Computed values

* the gas-phase dissociation C2H4 → C2H3 + H, parent molecule: ethylene: B2GP-PLYP-D3(BJ)//ωB97X-D3(BJ) (remark: not checked against measurements) BDE at 0 K 4.64 eV
* gaseous Ge(OH)(OiPr)⁻, doublet, anion of: hydroxo(isopropoxo)germanium: ωB97X-D3(BJ) net Hirshfeld charge on the Ge atom -0.23 e, total Hirshfeld charge on the hydroxido ligand -0.33 e, OiPr Hirshfeld charge -0.44 e, Hirshfeld ρs(Ge) 0.82, integrated spin density on the OH ligand (Hirshfeld partitioning) 0.07, OiPr spin population (Hirshfeld) 0.11
* aqueous cleavage of the Si-H bond of Si(NH2)3-H (a cluster model of hydrogen-rich nitride or polysilazane) by water, alt. to lowest path found, associative mechanism, pure H₂O, 3 additional explicit H₂O: ωB97M-V/SMD//B3LYP-D4 (remark: this method missed its lab check) Gibbs free energy barrier at 25 °C (largest rise from the reactants or any preceding minimum) 98.2 kJ/mol
* exchange reaction SiBr4(g) + Al(CH3)3(g) → SiBr3CH3(g) + Al(CH3)2Br(g): r2SCAN-D4//ωB97X-D3(BJ) (remark: not checked against measurements) ΔrH(298 K) -111.8 kJ/mol
* amorphous oxide with a metal composition of In:Ga:Zn = 1:3:6, Zn atom (bonded to 4 O at 1.93 to 1.99 Å), pristine structure from quench run 2: HSE06 on r2SCAN geometries (remark: such values missed their lab check; a learned potential made the glass) electric quadrupole interaction constant C_Q(⁶⁷Zn) 17.4 MHz
* wet-etch step in which aqueous F⁻ breaks the Ge-H bond of the germanium model cluster Ge(GeH3)2F-H, microsolvated by 3 extra waters, 1 mol/L etchant, associative route: ωB97M-V/C-PCM//B3LYP-D4 (remark: this method missed its lab check; no saddle was found, so a constrained structure stands in for it; in ωB97M-V/SMD it lies below a neighboring minimum, so is no barrier from that side) G(TS1) − G(separated reactants) for Ge–F formation at 25 °C 38.9 kJ/mol
* bixbyite indium(III) oxide [Ia-3], Ta substitutional on In (TaIn), indium site of C2 point symmetry, defect with charge +2 e: r2SCAN meta-GGA off-center displacement of Ta 0.01 angstrom
* amorphous Ga-Zn oxide (Ga:Zn = 1:1), O atom (of a hydroxyl; neighbours Ga at 1.90 Å (which has 4 O), Zn at 2.14 Å (4 O), Zn at 2.33 Å (4 O); H at 0.989 Å; 0.99 Å from the defect) at interstitial H (charge +1; as a hydroxyl; nearest metals Ga at 2.4 Å, Ga at 2.6 Å, Zn at 2.6 Å, Zn at 2.6 Å and Zn at 2.6 Å): HSE06 ΔSCF on r2SCAN geometries (remark: a learned potential made the glass; includes a lasting rearrangement of the glass; without the cell's charged background, about 0.2 eV higher per unit of positive charge) O 1s XPS binding energy shift vs. the mean over O atoms in the defect-free film 1.18 eV
* polycrystalline Rh (fcc) line with a 1 nm nonconducting liner, trench twice as deep as wide, 295 K, diffuse (p = 0) walls, grain length equal to conductor width: PBEsol + a Boltzmann-Landauer line model (remark: not checked against measurements; some of the line model's inputs missed their lab checks) line resistance per unit length at 8 nm trench width 1640 Ω/μm, line resistance per unit length at 10 nm trench width 799 Ω/μm, line resistance per unit length at 15 nm trench width 240 Ω/μm, line resistance per unit length at 20 nm trench width 109 Ω/μm, line resistance per unit length at 50 nm trench width 11.4 Ω/μm, line resistance per unit length at 12 nm trench width 458 Ω/μm
* Mo_Ni defect 0.7 Å beneath the Si-terminated (111) surface of NiSi2: rev-vdW-DF2 (remark: this method missed its lab check on pure metals) energy to replace one nickel atom with molybdenum, using solid molybdenum and ferromagnetic solid nickel as reservoirs 1.57 eV, segregation energy relative to the equivalent site 3.8 Å below the surface (negative if this site is favored) -0.33 eV
* gas-phase reaction Si(OCH3)3(CH2CH2CH3) + SiH(OSiH3)3 → Si(OCH3)2(CH2CH2CH3)(Si(OSiH3)3) + CH3OH, second reactant: a molecular model of a hydride; surface modeled: silica: transition-state theory with Eckart tunneling on ωB97M-V//ωB97X-D3(BJ) (remark: not checked against measurements) log10(k∞/k_coll) at 100 °C -42.1, log10(k∞/k_coll) at 200 °C -34.8, log10(k∞/k_coll) at 300 °C -29.9, log10(k∞/k_coll) at 400 °C -26.5
* amorphous HfO2 with 6.7 OH per nm², surface Hf atom (bonded to 6 O, and to S of the adsorbate; 3.3 Å below the adsorbate-free surface's top heavy atom) beside intact adsorbed BuSH, coverage 0.84 per nm²: PBEsol ΔSCF on r2SCAN+rVV10 geometries (remark: its lab check passed, but had no case like this; one small patch, and a learned potential made the glass; its calibration, in a metal, may not carry over; less sure for a transition metal in a compound) Hf 4f7/2 core-electron binding energy (CEBE) from the adsorbate-free substrate's vacuum level on a scale anchored to one measured line 20.37 eV